DFT results

Ga replacing Al near the interface between an Al2O3 overlayer and Al0.25Ga0.75N(0001), 1.2 Å into the amorphous Al2O3 from interface 2, the N face, (000-1), of Al0.25Ga0.75N against Al2O3, at a site bonded to 1 N + 4 O by hybrid DFT (HSE06) (remark: one site in one model; this method missed its lab check; includes rebonding) -> vertical transition level relative to the valence band maximum of Al0.25Ga0.75N, q = +1 → 0 1.71 eV, energy gained by relaxing the defect in charge state 0 from the geometry of charge state +1 1.43 eV, mass-weighted displacement ΔQ between charge states +1 and 0 4.8 amu^½ Å